formula, space group, system, theory, remark, CBM effective mass [m_0]
Sn2Ge2SSe3, Pm, -, DFT (PBE), -, 0.21
CdCl2, R-3m, -, r²SCAN+D4, -, 0.38
AlIn2Ga3P6, Cm, -, r2SCAN meta-GGA, doubtful, 0.26
Al2TaNbO8, Cm, -, DFT-LDA, -, 2.67
In4Y2ScAlN8, P3m1, -, DFT (PBEsol), -, 0.16
NaBi4O6I, P6/mmm, -, DFT (PBEsol), -, 0.32
Na5InSe2S2, P2_1, -, DFT (PBEsol), -, 0.23
WMoSSe3, Pmn21, "sheet, 1 layer", DFT-LDA, doubtful, 0.50
In2Ga3P5, Imm2, -, PBE+D3(BJ), -, 0.07
WMoS3Se, Cm, -, r²SCAN+D3(BJ), doubtful, 0.69
CsKBr2, R-3m, -, DFT (PBEsol), -, 0.38
Ga2TeSe, P6_3mc, "two-dimensional crystal, N = 2 layers", r²SCAN+D3(BJ), doubtful, 0.16
HfSnGeSi3N8, Pm, -, DFT (PBEsol), -, 0.35
Mg2PbO4, Fd-3m, -, DFT-LDA, -, 0.13
WS2, P63/mmc, -, PBE+D3(BJ), -, 0.50
CdMg2ZnS3Se, Cm, -, r²SCAN+rVV10, -, 0.22